amorphous InGaZnO4 of low density (5.53 g/cm³), O atom (bonded to 2 In, 1 Ga and 1 Zn; to 3 In without the defect; 3.66 Å from the defect) at interstitial H (charge -1; as a hydroxyl; nearest metals Ga at 2.3 Å, Zn at 2.6 Å, In at 2.8 Å, In at 2.8 Å and Zn at 2.9 Å); LAK on r2SCAN geometries (remark: such values missed their lab check; a learned potential made the glass; it may ionize in a larger cell; metals trap two of the electrons, and in HSE06 such forms are almost never as stable as charge +1; includes a lasting rearrangement of the glass; the sign means little, as η is near 1); oxygen-17 quadrupolar coupling C_Q: 1.56 MHz